Simulation summary

Calculations on RuPd3 (Pm-3m, No. 221) (lattice fixed to that of FePd3) with LAK yield an electronic density of states near the Fermi level (within about 0.2 eV) of 1.531 states/eV per atom.
Calculations on Ni5GaP (P4/mmm) (+2% biaxial strain in the (100) plane, other dimensions held) with DFT (PBEsol) yield an electronic density of states near the Fermi level (within about 0.2 eV) of 0.199 states/eV per atom, an E(ε) − E(0) of 11.87 meV per atom and an average in-plane stress (σxx + σyy)/2 (tensile > 0) of 8.428 GPa.
With r2SCAN meta-GGA, we obtain for Pd2Pt2Si (Cmmm, No. 65) an electronic density of states near the Fermi level (within about 0.2 eV) of 0.483 states/eV per atom.
Calculations on SrAg2GeSi (I4mm, No. 107) with DFT-LDA yield an electronic density of states near the Fermi level (within about 0.2 eV) of 0.297 states/eV per atom.
Calculations on Ag4CuAl5 (P4/mmm, No. 123) with BLYP yield an electronic density of states near the Fermi level (within about 0.2 eV) of 0.367 states/eV per atom.
Calculations on MoPt2Se3Te3 (Cm, No. 8) with rev-vdW-DF2 yield an electronic density of states near the Fermi level (within about 0.2 eV) of 0.556 states/eV per atom, a near-EF spin polarization of -2.58 % and a largest local spin magnetic moment μ_spin of 0.766 Bohr magnetons.
Calculations on NiCu2 (Cmcm, No. 63) with DFT (PBEsol) yield an electronic density of states near the Fermi level (within about 0.2 eV) of 0.502 states/eV per atom, a modulus of rigidity (Hill average) of 69.26 GPa, a VRH Young's modulus of 185.1 GPa, a Poisson's ratio (Voigt–Reuss–Hill average) of 0.336, a polycrystalline longitudinal elastic wave velocity vl of 5.470 km/s and a polycrystalline transverse sound velocity of 2.716 km/s.
Calculations on Zr2TiRh3 (Immm, No. 71) with DFT (PBEsol) yield an electronic density of states near the Fermi level (within about 0.2 eV) of 0.490 states/eV per atom.